DFT results

crystal & symmetry & case & theory & remark & result & experiment \\
\hline
Sb$_{4}$Se$_{3}$Te$_{3}$ & P1, #1 & neutral Te$_\text{Sb}$ (site 2 of 4), pure-element reservoirs, 30-atom supercell & PBE+D3(BJ) & - & energy of formation 0.99 eV & - \\
Mg2BrCl3 & Cm & - & PBE+D3(BJ) & - & volume 23.3 Å³ per atom & - \\
Ce$_{2}$Cu$_{3}$Zn & Cm, #8 & - & PBEsol & - & lattice parameter a 9.786 angstrom; length of lattice vector b 4.413 angstrom; unit cell dimension c 6.301 angstrom; calculated density 8.379 g/cm³; average nearest-neighbor distance 2.642 angstrom; β (conventional cell) 128.6 deg & - \\
Hf$_{3}$N$_{4}$ & I$\bar{4}$3d, #220 & neutral V$_\text{Hf}$, 28-atom supercell, N-rich conditions & MACE-MPA-0 (machine-learned potential) & - & energy of formation 5.25 eV & - \\
orthorhombic PtSi & - & (010) surface, d$_{slab}$ = 5.5 Å & r²SCAN+rVV10 & - & electron work function 4.95 eV & PtSi (Pnma): work function = 4.97 eV \\
RbMg$_{4}$ScAs$_{4}$ & P2/m, #10 & neutral V$_\text{Mg}$ (7-fold site), pure-element reservoirs, 30-atom supercell & SevenNet-0 (machine-learned potential) & - & energy of formation 1.90 eV & - \\
LiH$_{2}$N & C2, #5 & O$_\text{N}$, 1 out of 8 & BLYP & doubtful & total spin magnetic moment of the cell 0.119 μB; highest spin moment of any atom 0.024 μB & - \\
rock-salt YSb & - & La$_\text{Y}$, 1 out of 16 & PET-OMAD-S (machine-learned potential) & - & substitution energy 0.43 eV & - \\
SrTl & P4/mmm, #123 & Ba$_\text{Sr}$, +2.4% (001) epitaxial strain, dopant fraction 1/16 & PBEsol & - & lattice parameter a 4.121 angstrom; unit cell dimension c 3.919 angstrom; mean dopant–neighbour distance over the 14 closest atoms 3.786 angstrom; relative variation of the volume per atom 0.656 % & - \\
wurtzite GaN & - & (10$\bar{1}$0) surface, d$_{slab}$ = 8.3 Å & LDA & - & ionization energy 5.92 eV & GaN (P63mc): ionisation energy = 7.5 eV (p-type; sum of electron affinity and band gap) \\
Ge$_{2}$CSi$_{7}$ & Cm, #8 & - & PBEsol & doubtful: it includes the strain energy of another functional's geometry & mixing enthalpy with respect to Imm2 Ge$_{3}$Si$_{7}$ and Imm2 C$_{3}$Si$_{7}$ 86.72 meV per atom & - \\
BaSrCuO$_{2}$Br & R3m, #160 & (11$\bar{2}$0) surface, d$_{slab}$ = 4.1 Å & LDA & - & average nearest-neighbor distance 2.155 angstrom; film thickness measured between the outermost atomic centers 2.170 angstrom; separation of the closest pair of atoms 1.761 angstrom & - \\
Ni$_{2}$PtPd$_{3}$Si$_{3}$ & Amm2, #38 & - & PET-OMat-S (machine-learned potential) & - & S-wave velocity of the polycrystalline material 2.148 km/s; Debye temperature from elastic constants 302.2 K & - \\
rock-salt ZnO & Fm$\bar{3}$m, #225 & - & HSE06@PBE & - & calculated widest band gap in the vicinity of the Fermi level 2.505 eV; calculated energy gap between occupied and unoccupied states 2.505 eV & ZnO (phase not stated): band gap = 3.35 eV (bulk literature value) \\
1T-HfS$_{2}$ & - & free-standing 2D crystal, 3-layer-thick film & LDA & - & ionization energy 6.48 eV & - \\
D023 ZrAl$_{3}$ & I4/mmm, #139 & neutral V$_\text{Al}$ (site 1 of 3), 40-atom supercell, Al-rich conditions & r²SCAN & - & energy of formation 2.07 eV & - \\
Tl2As2SnS6 & P-3 & neutral Tl vacancy, 33-atom cell, from the pure elements & MACE-MPA-0 (machine-learned potential) & - & energy of formation 1.00 eV & - \\
IrRhPd$_{2}$ & C2/m, #12 & (010) surface, d$_{slab}$ = 4.1 Å & PET-OMAD-S (machine-learned potential) & - & surface energy σ 2.35 J m-2 & - \\
MgZnO$_{2}$ & Cmmm, #65 & (010) surface, d$_{slab}$ = 11.7 Å & r²SCAN & - & electron work function 5.16 eV & - \\
MnP-type NiSi & Pnma, #62 & Ge$_\text{Si}$, 25% Ge doping & PBEsol & - & lattice parameter a 5.181 angstrom; length of lattice vector b 3.359 angstrom; unit cell dimension c 5.584 angstrom; mean dopant–neighbour distance over the 8 closest atoms 2.468 angstrom; relative variation of the volume per atom 2.800 % & - \\
W & Im-3m & (110) surface, 9.0 Å film & PBEsol & - & average nearest-neighbor distance 2.672 angstrom; film thickness measured between the outermost atomic centers 6.559 angstrom; separation of the closest pair of atoms 2.672 angstrom & - \\
hexagonal TaB$_{2}$ & - & (11$\bar{2}$0) surface, d$_{slab}$ = 4.6 Å & rSCAN & - & average DOS within approximately ±0.2 eV of the Fermi level 0.296 states/eV per atom & - \\
GeBi$_{2}$Te$_{4}$ & - & free-standing 2D crystal, biaxial strain ε$_{∥}$ = +1% & PBEsol & doubtful & electron affinity χ 4.98 eV & - \\
BiSbTe3 & P2/m & sheet, 2 layers & PBE+D3(BJ) & - & calculated band gap 0.45 eV & - \\